Calculated properties

Ba2CO2F4 [C2/m] | HSE | theoretical energy band gap: 7.7 eV
Cs2LiMnCl6 [I4/mmm] | r2SCAN+U+rVV10 | theoretical energy band gap: 0.6 eV
Sr₂NH (strontium nitride hydride) [#166] | r2SCANh | theoretical energy band gap: 2.7 eV
BaZr₂F₁₀ [#15] | PBE0 | theoretical energy band gap: 9.7 eV
NiMnF4 [P-421m] | HSE | theoretical energy band gap: 4.9 eV
TaIr₂Zn [#225] | GGA-PBE | theoretical energy band gap: 0.0 eV
LiBaPO4 [I-4] | DD-r2SCANH with spin-orbit coupling | theoretical energy band gap: 9.1 eV
K₂Sr₈O₉ [#166] | r²SCAN | theoretical energy band gap: 0.0 eV
KFe2Te3 [P21/m] | HSE | theoretical energy band gap: 1.4 eV
Cs₂AuAs [#152] | HSE | theoretical energy band gap: 1.4 eV
CrThS₃ [#62] | r²SCAN | theoretical energy band gap: 0.6 eV
CaNiGe₂ [#63] | r²SCAN | theoretical energy band gap: 0.0 eV
CrWN2 [Amm2] | HSE | theoretical energy band gap: 0.1 eV
Hg₂ScAlF₆ [#225] | r²SCAN | theoretical energy band gap: 1.0 eV
K₂MgH₄ [#139] | HSE | theoretical energy band gap: 4.5 eV
Li₃AlP₂ [#72] | DD-RSH-CAM | theoretical energy band gap: 2.8 eV; vs lab value: Li3AlP2 (orthorhombic, Cmce): band gap = 2.75 eV (approximate value)